## gaseous [Mo(OiPr)4]2
r²SCAN-D4//PBE0-D3(BJ) results
remark: a ground state's spin is unsure
energy of the broken-symmetry singlet relative to the quintet: -45.7 kJ/mol

## gaseous [MoI4]2
PBE0-D3(BJ) results
remark: a ground state's spin is unsure
energy of the broken-symmetry singlet relative to the quintet: 0.9 kJ/mol